Calculated properties

At the r2SCAN meta-GGA level, Ba₃Zn₉In₂ [Immm] shows a real relative permittivity (n² − k²) at 633 nm of -6.8 and an imaginary dielectric function ε2(633 nm) of 24.

At the r2SCAN meta-GGA level, Hf₃Pd₂Zn [P4mm] shows a real relative permittivity (n² − k²) at 633 nm of 0.53 and an imaginary dielectric function ε2(633 nm) of 18.

According to r2SCAN meta-GGA, Hf₄Pd₇Ga₆ [Im-3m] has a real relative permittivity (n² − k²) at 633 nm of -0.07 and an imaginary dielectric function ε2(633 nm) of 14.

At the r2SCAN meta-GGA level, TaNbNiPd [P4mm] shows a real relative permittivity (n² − k²) at 633 nm of 9.8 and an imaginary dielectric function ε2(633 nm) of 29.

According to r2SCAN meta-GGA, ordered Hf₀.₅Ti₁.₅InC [P3m1] has a real relative permittivity (n² − k²) at 633 nm of 6.4 and an imaginary dielectric function ε2(633 nm) of 21.

According to r²SCAN+rVV10, Y5HfSb6 [C2/m] has a real relative permittivity (n² − k²) at 633 nm of 9.9 and an imaginary dielectric function ε2(633 nm) of 13.

At the r2SCAN meta-GGA level, La₂MgNi₄Ga₃ [P-4m2] shows a real relative permittivity (n² − k²) at 633 nm of -9.6 and an imaginary dielectric function ε2(633 nm) of 17.

According to r2SCAN meta-GGA, SrPt₂Zn₅ [Immm] has a real relative permittivity (n² − k²) at 633 nm of -13 and an imaginary dielectric function ε2(633 nm) of 16.

At the r2SCAN meta-GGA level, Ba₂Ag₂Au₄Al [I4/mmm] shows a real relative permittivity (n² − k²) at 633 nm of -6.4 and an imaginary dielectric function ε2(633 nm) of 12.

At the r2SCAN meta-GGA level, Zr₂Ni₆Ga [P-3m1] shows a real relative permittivity (n² − k²) at 633 nm of -4.2 and an imaginary dielectric function ε2(633 nm) of 26.

According to r²SCAN+rVV10, CaBi₃ [Cmcm] has a real relative permittivity (n² − k²) at 633 nm of -17 and an imaginary dielectric function ε2(633 nm) of 17.

At the r2SCAN meta-GGA level, HfCoZn [Cmcm] shows a real relative permittivity (n² − k²) at 633 nm of 4.0 and an imaginary dielectric function ε2(633 nm) of 24.

At the r2SCAN meta-GGA level, Ag2AuSn [I-4m2] shows a real relative permittivity (n² − k²) at 633 nm of -13 and an imaginary dielectric function ε2(633 nm) of 19.

According to r2SCAN meta-GGA, Ca₂Ag₁₂Ga₅ [R-3m] has a real relative permittivity (n² − k²) at 633 nm of -19 and an imaginary dielectric function ε2(633 nm) of 14.

According to r2SCAN meta-GGA, Cu₁₃Zn₃ [P-6m2] has a real relative permittivity (n² − k²) at 633 nm of -18 and an imaginary dielectric function ε2(633 nm) of 7.9.

At the r2SCAN meta-GGA level, Sc₄Ru₃Si [P4/mmm] shows a real relative permittivity (n² − k²) at 633 nm of -0.39 and an imaginary dielectric function ε2(633 nm) of 16.

According to r²SCAN+rVV10, RuIBr2 [Amm2] has a real relative permittivity (n² − k²) at 633 nm of 7.9 and an imaginary dielectric function ε2(633 nm) of 4.8.

At the r2SCAN meta-GGA level, ordered NbW₀.₂Mo₀.₈ [P4/mmm] shows a real relative permittivity (n² − k²) at 633 nm of -3.8 and an imaginary dielectric function ε2(633 nm) of 19.

At the r2SCAN meta-GGA level, Ta₃GaN [Cmcm] shows a real relative permittivity (n² − k²) at 633 nm of 2.8 and an imaginary dielectric function ε2(633 nm) of 26.

According to r2SCAN meta-GGA, HfTa₃Mn₄ [P4/mmm] has a real relative permittivity (n² − k²) at 633 nm of 20 and an imaginary dielectric function ε2(633 nm) of 32.

At the r2SCAN meta-GGA level, Mg₃Pt₁₂Sn [P4/mmm] shows a real relative permittivity (n² − k²) at 633 nm of -4.9 and an imaginary dielectric function ε2(633 nm) of 36.

At the r2SCAN meta-GGA level, Ba2Pd2Au [Immm] shows a real relative permittivity (n² − k²) at 633 nm of 0.26 and an imaginary dielectric function ε2(633 nm) of 13.

At the r2SCAN meta-GGA level, La₃Rh₄Bi₂Sb₂ [P-3m1] shows a real relative permittivity (n² − k²) at 633 nm of 1.3 and an imaginary dielectric function ε2(633 nm) of 16.

At the r²SCAN+rVV10 level, CdBiSb [P3m1] shows a real relative permittivity (n² − k²) at 633 nm of -21 and an imaginary dielectric function ε2(633 nm) of 24.

At the r2SCAN meta-GGA level, Li₂HfAl₉ [P4/mmm] shows a real relative permittivity (n² − k²) at 633 nm of -11 and an imaginary dielectric function ε2(633 nm) of 37.

According to r2SCAN meta-GGA, Pt4Cu3Al [I4/mmm] has a real relative permittivity (n² − k²) at 633 nm of -3.7 and an imaginary dielectric function ε2(633 nm) of 18.

According to r2SCAN meta-GGA, HfTaMo [Imma] has a real relative permittivity (n² − k²) at 633 nm of 6.6 and an imaginary dielectric function ε2(633 nm) of 33.

At the r2SCAN meta-GGA level, RbCu4Se3 [P4/mmm] shows a real relative permittivity (n² − k²) at 633 nm of 5.3 and an imaginary dielectric function ε2(633 nm) of 1.9.

At the r2SCAN meta-GGA level, B2 IrAl shows a real relative permittivity (n² − k²) at 633 nm of 1.8 and an imaginary dielectric function ε2(633 nm) of 15.

According to r²SCAN+rVV10, ordered Sr₀.₅Ca₀.₅SnP [P4mm] has a real relative permittivity (n² − k²) at 633 nm of 7.6 and an imaginary dielectric function ε2(633 nm) of 8.6.

At the r2SCAN meta-GGA level, TiCoPtZn [F-43m] shows a real relative permittivity (n² − k²) at 633 nm of 13 and an imaginary dielectric function ε2(633 nm) of 26.

At the r2SCAN meta-GGA level, FeSiP₆ [C2/m] shows a real relative permittivity (n² − k²) at 633 nm of 23 and an imaginary dielectric function ε2(633 nm) of 9.4.